First-principles data

Calculations on Pt4NiCu5 [C2/m] with BEEF-vdW yield a theoretical band gap of 0.00 eV. Calculations on Pd3TeSSe4 [P3m1] ((0001) plane strained biaxially by +1.5%) with DFT (LDA) yield a density of states within about 0.2 eV of the Fermi level of 0.444 states/eV per atom. Calculations on ZrMn6AlIn3Sn2 [P-6m2] (collinear AFM, moments changing sign from one (0001) plane to the next) with DFT-PBEsol yield a volume of 16.3 Å³ per atom. With r2SCAN+D4, we obtain for As2SSe2 [C2/m] a reflectance at 589 nm of 43.84 %, a refractive index at 589 nm of 4.321, an extinction coefficient at 589 nm of 1.569, a refractive index at 193 nm of 1.332 and an extinction coefficient at 193 nm of 2.030. As measured, As2SSe2 (amorphous) has a refractive index of 2.7 (at 1550 nm).